Si: the Si(001) surface with 2 As, 1 P and 1 H added, structure fc901d was studied in DFT-r2SCAN, where its ΔE vs. initial structure equals -0.80 eV.